DFT results

* MnZnF₄ (space group P4/mmm, No. 123): GGA-PBE highest zone-centre vibration of the computed cell 423.6 cm⁻¹, largest spin moment on one atom 4.329 μB
* gray As (space group R3̄m, No. 166): GGA-PBEsol highest zone-centre vibration of the computed cell 234.0 cm⁻¹
* Sr2RuSnO6 (space group P4/mbm): SevenNet-0 (machine-learned potential) highest zone-centre vibration of the computed cell 712.5 cm⁻¹, energy relative to the I4/m order -36.65 meV/atom
* TaLuO₄ (space group Imm2, No. 44): MACE-MPA-0+D3(BJ) (machine-learned potential) highest zone-centre vibration of the computed cell 853.8 cm⁻¹, energy relative to the Cmmm order 31.75 meV/atom
* NbCuO₃ (space group R3̄c, No. 167): GGA-PBE highest zone-centre vibration of the computed cell 756.2 cm⁻¹
* MoCrO₆ (space group P4/n, No. 85): PET-MAD-S 1.6 (machine-learned potential) highest zone-centre vibration of the computed cell 1016 cm⁻¹
* Ag2InGaTe4 (space group Ama2): SevenNet-l3i5 (machine-learned potential) highest zone-centre vibration of the computed cell 187.9 cm⁻¹, energy relative to the I-4 order 36.29 meV/atom
* CoCdCaAs₂ (space group I4̄m2, No. 119): MACE-MPA-0 (machine-learned potential) highest zone-centre vibration of the computed cell 187.5 cm⁻¹